{"compound": "clean Ir(111) surface", "system": "F atom (bonded to Ti; one of 2 alike) of intact adsorbed TiF4, θ = 0.98 nm⁻²", "method": "r2SCAN on r2SCAN+rVV10 geometries", "Bader charge on F in the ground state [e]": -0.62, "atoms-in-molecules (AIM) charge on F with the core vacancy present and its charge counted [e]": 0.03, "increase in the adsorbate's Bader electron population with the core hole (an overestimate of the charge transfer)": 0.58}
{"compound": "diamond cubic Si", "space_group": "Fd3̄m, #227", "system": "Zn on a lattice site, charge-neutral, N↑ − N↓ = 2", "method": "HSE06 (partly with r2SCAN force constants) + T-matrix", "remark": "not checked against measurements; leaves out scattering by the defect's spin or reorientation; rough, as its electronic state depends on the k-points", "ν_res for phonon scattering [THz]": 2.7}